DFT results

## VCr4Al [P4/mmm]
SevenNet-l3i5 (machine-learned potential) results
remark: without LO-TO splitting
highest optical phonon frequency at Γ: 353 cm⁻¹

## hexagonal LaPtPdIn [P6_3mc]
PET-OMAD-S (machine-learned potential) results
remark: without LO-TO splitting
highest optical phonon frequency at Γ: 158 cm⁻¹

## tetragonal VCo4Al5 [P4/mmm]
SevenNet-0 (machine-learned potential) results
remark: without LO-TO splitting
highest optical phonon frequency at Γ: 349 cm⁻¹

## Pd4In3Al [P4/mmm]
DFT-PBEsol results
remark: without LO-TO splitting
highest optical phonon frequency at Γ: 276 cm⁻¹

## tetragonal Mn2CrCGe [I4/mcm]
DFT-PBEsol results
remark: doubtful; without LO-TO splitting
highest optical phonon frequency at Γ: 739 cm⁻¹

## rhombohedral Cd3HgZnS5 [R3m]
PET-MAD-S 1.6 (machine-learned potential) results
remark: without LO-TO splitting
highest optical phonon frequency at Γ: 327 cm⁻¹

## monoclinic RhAsP [P2_1/c]
PET-OMAD-S (machine-learned potential) results
remark: without LO-TO splitting
highest optical phonon frequency at Γ: 464 cm⁻¹

## rhombohedral Nb2WTiC4 [R3m]
DFT-PBEsol results
remark: without LO-TO splitting
highest optical phonon frequency at Γ: 679 cm⁻¹